Calculated properties

When a Ge dangling bond, two Ge and one Si backbonds, near the SiO2/Si0.25Ge0.75(001) interface with relaxed Si0.25Ge0.75 (0.5 Å into the Si0.25Ge0.75 from interface 2, total charge 0, reaction: Ge• + HCl → Ge-Cl + H) is calculated with RPBE (remark: one path at one site in one model; the released atom ends up bonded, not free; not checked against measurements), the energy of the final state relative to the neutral dangling bond alone and HCl in the gas is 0.57 eV.
We ran DFT-HSE06 on a near-interface Si dangling bond with three C back-bonds at Al2O3/4H-SiC(0001) (0.8 Å into the 4H-SiC from interface 1, the Si face, (0001), of 4H-SiC against Al2O3, total charge 0, reaction: Si• + HCl → Si-Cl + H) (remark: one path at one site in one model; the path dips below its end; not checked against measurements) and found that its energy of the final state relative to the neutral dangling bond alone and HCl in the gas is 0.50 eV.
When a Ge dangling bond (backed by three Ge) near the interface of GeO2 on Ge(001) (1.5 Å into the Ge from interface 2, total charge 0, reaction: Ge• + HCl → Ge-Cl + H) is calculated with RPBE (remark: one path at one site in one model; the released atom ends up bonded, not free; an end point may not be fully relaxed; not checked against measurements), the energy of the final state relative to the neutral dangling bond alone and HCl in the gas is 1.96 eV.